When TiV$_{2}$MoN$_{4}$ (space group P3m1) (P3m1 order with 4% unlike pairs) is calculated with TPSS (remark: doubtful: it includes the strain energy of another functional's geometry), the total energy with respect to the P3m1 configuration with 9% unlike-atom pairs is 2.931 meV per atom.